Calculated properties

formula	space group	system	functional	remark	result
anatase-type TiO$_{2}$ with Zr occupying 1 of the Ti sites in 8 formula units	-	stress-free, space group P-42m, the ideal anatase cell's axes a ≤ b, single domain at 0 K and fixed strain	DFT-LDA	the same calculation in r2SCAN+rVV10 missed its lab check	average static permittivity ⟨ε$_{s}$⟩ 50.4; static dielectric tensor component ε$_{aa}$ 63.1; zero-frequency dielectric constant for E ∥ b 63.1; ε$_{c}$(0) 25.1
gas-phase dissociative electron attachment e⁻ + In(O)Me → InO⁻ + CH3	-	-	PBE0-D3(BJ)//ωB97X-D3(BJ)	not checked against measurements	thermochemical threshold at 0 K 0.08 eV
aqueous cleavage of the Si-Si bond of SiH2(OH)-SiH2CH3 (a cluster model of carbon-doped silicon) by HF	-	explicit solvation by 3 further H2O, 1 mol dm⁻³ etchant, by an associative mechanism	DLPNO-CCSD(T)/CBS//B3LYP-D4 plus ωB97M-V/SMD solvation	this method missed its lab check; in ωB97M-V/SMD it lies below a neighboring minimum, so is no barrier from that side	free energy of TS1 with respect to the isolated reactants at 25 °C (Si–F formation with 2 H transfers) 74.2 kJ mol⁻¹
B in fcc Ir (at the Σ3 (111)[1$\bar{1}$0] coherent twin STGB)	-	interstitial, 5.21 solute atoms/nm²	PBEsol + Landauer transport	the same calculation in r2SCAN missed its lab check on pure metals' clean boundaries; the solute hardly binds there; the solute's site lies off the boundary plane; may not be converged	additional specific resistance due to the solute 0.129 fΩ m²; RA product 0.226 fΩ m²; mean electron reflectivity 30.2 %; area-normalized Landauer conductance 1.337 ×10¹⁵ S/m²
Ca-substituted wurtzite Al$_{0.75}$Sc$_{0.25}$N, 6.25% on cation sites, with 2.08% of N sites vacant to compensate	-	fully relaxed, single Al$_{33}$Sc$_{12}$Ca$_{3}$N$_{47}$ SQS	HSE06 hybrid DFT	the same calculation in r2SCAN+rVV10 missed its lab check	electromechanical coupling factor kt² 23.4 %
C54 TiSi2	Fddd	N migration by the interstitial mechanism, path: the lowest for long-range travel along one line	GGA-PBEsol	a rival form or path lies close; not checked against measurements	lowest eigenvalue of the saddle-point elastic dipole tensor relative to the orientation-averaged ground state (positive for lattice expansion) -6.0 eV; intermediate principal value of the saddle-point elastic dipole tensor relative to the orientation-averaged ground state (positive = expansive) -1.5 eV; maximum eigenvalue of the elastic dipole difference P$_{saddle}$ − ⟨P$_{gs}$⟩, with ⟨ ⟩ the average over orientations (positive = expansive) 4.5 eV
bilayer of α-In2Se3 (fourfold side down) on α-In2Se3 (fourfold side up) in AcBbA AbBcA stacking	-	P = 0.5 GPa along the layer normal, ABC notation starting at the bottom, uppercase for anion sites	DFT-LDA	not checked against measurements; a layer's own planes slip at some shifts, so it may keep its form only by symmetry	energy (enthalpy) relative to AcBbA BcCaB stacking 120.63 meV per unit cell; perpendicular distance between facing atomic planes of neighbouring layers 3.631 Å
gaseous WF(NH2)	-	name: amidofluorotungsten	ωB97M-V//ωB97X-D3(BJ)	a ground state's spin is unsure	W 6s character of the vertically ionized orbital 62 %; W 5d character of the vertically ionized orbital 34 %; rms radius of the hole orbital for vertical ionization 1.7 Å
intermediate in the aqueous cleavage of the Zn-O bond of Zn(OH)(H2O)2-OIn(OH)2(H2O) (a cluster model of an oxide of In, Ga, Zn or Sn, such as IGZO or ITO) by HCl	-	3 further explicit waters, etchant at 1 mol/L, its parts already together, a path on which the metal first binds the new group; at this point: with the bond whole and a new group other than water on the metal	B3LYP-D4/C-PCM	-	Zn–O distance to the leaving group 2.001 Å; Zn–Cl distance to the incoming group 2.235 Å; angle of the new bond relative to the bond to the leaving group 117 °
a-SiO$_{2}$ with a surface OH coverage of 4.1 per nm²	-	reaction O-H* + MoCl5 → O-MoCl4* + HCl at a full inhibitor layer of butyltrihydroxysilane (bound by Si(nBu)(OH)3 + H* → SiC4H11O2* + H2O; 2.8 per nm²), less one molecule per cell,, A = 1.45 nm² per cell	r2SCAN+rVV10	one patch of a glass that a learned potential made; the slab has a lower form	H–Cl distance between the reacting atoms in the transition state 1.93 Å; Mo–O distance between the reacting atoms in the transition state 1.93 Å; reacting O-H distance at the transition state, shortest of 3 0.99 Å; TS O–H distance (reacting, longest of 3) 1.91 Å; Mo–Cl distance between the reacting atoms in the transition state 2.51 Å
HfSiO$_{4}$ glass	-	reaction Hf-O + NH3 → Hf-NH2 + H-O of one molecule with one Hf-O bond, one bond chosen as representative, 2.16 Å long, coordination 7 O at the attacked Hf and 3 Hf at the leaving O, angles to the bond at that O 90° and 147°	transition-state theory on r2SCAN+rVV10	not checked against measurements; a learned potential made the glass; other bonds change too; may be several orders of magnitude too high; the search is unsure in glasses with a metal; includes the molecule's move from another atom, where it may react more easily; the attacked bond doesn't fully break; no tunnelling or back reaction	decadic logarithm of the rate coefficient in s⁻¹ for a molecule in the site neighbouring the bond at 25 °C -21.5
H$_{3}$PO$_{4}$-assisted hydrolysis of the Si–N bond in the SiCN cluster model Si(NH$_{2}$)$_{3}$-NHCH$_{3}$ in aqueous solution	-	explicit solvation by 3 further H2O, 1 mol dm⁻³ etchant, by an associative mechanism	LC-ωPBE-D3(BJ)/SMD//B3LYP-D4	this method missed its lab check; probably overstates the barrier, as another protonated group would leave first; another path, with a much lower barrier, may be taken instead; ωB97M-V's Si-N barriers are far below those from measured etch rates	maximum Gibbs energy rise from the reactants or any minimum to a later transition state at 25 °C 47.9 kJ mol⁻¹; base-10 logarithm of the per-bond Eyring rate in s⁻¹ at 25 °C and an etchant concentration of 1 mol L⁻¹ 4.4
HfCl$_{4}$ adsorbed on hydroxylated monoclinic HfO$_{2}$(001) with 7.6 × 10¹⁴ bridging OH per cm²	-	non-dissociative adsorption, θ = 0.95 nm⁻²	RPA+rSE@PBEsol//r2SCAN+rVV10	not checked against measurements; partly dissociated, with a bond stretched by over 18%	adsorbate binding energy E$_{b}$ (more negative = stronger binding) -2.95 eV
an isolated pair of neutral S and Mo atoms	-	lowest electronic state found, head-on collision, by centre-of-mass energy	scalar-relativistic LDA	not checked against measurements	minimum approach distance at an energy of 1 eV 1.600 Å; minimum approach distance at an energy of 3 eV 1.551 Å; minimum approach distance at an energy of 10 eV 1.436 Å; minimum approach distance at an energy of 30 eV 1.260 Å; minimum approach distance at an energy of 100 eV 1.012 Å; minimum approach distance at an energy of 300 eV 0.781 Å
amorphous InGaZnO$_{4}$ with a low mass density of 4.75 g cm⁻³	-	Zn atom (neighbours O at 1.85, 1.88, 1.92 and 2.47 Å; nearest metal Ga at 2.94 Å; 3.18 Å from the defect) at interstitial H (charge +1; as a hydroxyl; nearest metals Ga at 2.4 Å, In at 2.7 Å, Zn at 2.9 Å, In at 2.9 Å and Zn at 3.2 Å)	HSE06 on r2SCAN geometries	such values missed their lab check; a learned potential made the glass	zinc-67 quadrupolar coupling C_Q 53.3 MHz; electric-field-gradient (EFG) asymmetry η 0.32
interstitial H in amorphous Ga-Zn oxide (Ga:Zn = 5:1)	-	174-atom sample no. 8	DD-PBE0 + transition-state theory with r2SCAN prefactors	a learned potential made the glass; the activation energy is too high, to judge by measurements	common logarithm of the defect's diffusion coefficient in cm² s⁻¹, charge state +1, 100 °C -19.0; common logarithm of the defect's diffusion coefficient in cm² s⁻¹, charge state +1, 200 °C -15.2; common logarithm of the defect's diffusion coefficient in cm² s⁻¹, charge state +1, 300 °C -12.7; common logarithm of the defect's diffusion coefficient in cm² s⁻¹, charge state +1, 400 °C -11.0